We ran DFT (r2SCAN) on cubic AlZnLiSc (space group #216) and found that its electron-phonon resistivity at 300 K is 19 μΩ cm. When tetragonal InTiSb (space group #129) is calculated with DFT (r2SCAN), the electron-phonon resistivity at 300 K is 53 μΩ cm. When CaY4 (space group I4/m) is calculated with DFT (r2SCAN) (remark: doubtful), the electron-phonon resistivity at 300 K is 122 μΩ cm. We ran DFT (PBEsol) on MgZrCuAg (space group F-43m) and found that its electron-phonon resistivity at 300 K is 20 μΩ cm. When tetragonal Ti2HfScP2 (space group #107) is calculated with DFT (PBEsol), the electron-phonon resistivity at 300 K is 30 μΩ cm. We ran DFT (r2SCAN) on tetragonal NbW2Sb (space group #131) and found that its electron-phonon resistivity at 300 K is 21 μΩ cm. When MoW3 (space group P4/mmm) is calculated with DFT (r2SCAN), the electron-phonon resistivity at 300 K is 6 μΩ cm. We ran DFT (r2SCAN) on monoclinic MoTiGe4 (space group #12) and found that its electron-phonon resistivity at 300 K is 17 μΩ cm. We ran DFT (PBEsol) on cubic Zn6Ir (space group #225) and found that its electron-phonon resistivity at 300 K is 31 μΩ cm. We ran DFT (PBEsol) on orthorhombic PdMo (space group #51) and found that its electron-phonon resistivity at 300 K is 18 μΩ cm. We ran DFT (r2SCAN) on IrIn2 (space group Fm-3m) and found that its electron-phonon resistivity at 300 K is 8 μΩ cm. When W2RuCuAl8 (space group P312) is calculated with DFT (r2SCAN) (remark: doubtful), the electron-phonon resistivity at 300 K is 218 μΩ cm.